- Al₃InSc₃N₇ (Cm), Pb replacing Sc (PbSc) (site 3 of 3), 1 out of 9: MACE-MPA-0 (machine-learned potential) substitutional energy 6.65 eV
- PtIr (P4/nmm), Rh replacing Ir (RhIr), 1 out of 16: MS-B86bl (remark: doubtful: it includes the strain energy of another functional's geometry) substitutional energy -0.17 eV
- AlTi₃Mg₂S₈ (R3̄m), Au replacing Mg (AuMg), 1 out of 4: PBEsol substitutional energy 2.14 eV
- orthorhombic Cu₃AsS₄, B replacing As (BAs), 1 out of 4: optB88-vdW (remark: doubtful: it includes the strain energy of another functional's geometry) substitutional energy -1.05 eV
- Zr3PdCu2Al3 (P-62m), Au substituting for Cu, 1 in 12: PET-OMAD-S (machine-learned potential) substitutional energy -0.75 eV
- Al₄As₃Sb (Cm), S replacing As (SAs) (site 3 of 4), 1 out of 12: PBEsol substitutional energy 0.12 eV
- CuIr₅MoW₅ (Pm), vanadium replacing W (site 5 of 5), 1 out of 10: r²SCAN+SOC (remark: doubtful: it includes the strain energy of another functional's geometry) substitutional energy -0.48 eV
- Al₆AuBa (P4/mmm), Sn replacing Al (SnAl) (5-fold site), 1 out of 24: SevenNet-l3i5 (machine-learned potential) substitutional energy -0.28 eV